DFT results

| Compound | Space group | Case | Theory | Result |
|---|---|---|---|---|
| ScMg2Ag | Cmcm, orthorhombic | - | DFT-r2SCAN | net magnetization 0.00 μB/atom |
| Ti6C3N2H | C2/m | - | DFT-r2SCAN | mass per unit volume 4.94 g/cm3; ΔE vs. competing phases -10 meV/atom; cohesion energy 6.55 eV atom⁻¹; total density of states (TDOS) at EF 0.33 per eV per atom |
| SrZn(CO3)2 | R-3, rhombohedral | start: r²SCAN | G0W0@r²SCAN | minimum direct band gap Eg (G0W0 on r2SCAN) 8.30 eV; ΔEg (direct minus fundamental, G0W0 from r²SCAN) 0.80 eV |
| Fe8Zn | I4/mmm | - | DFT-r2SCAN | bulk elastic modulus 163 GPa |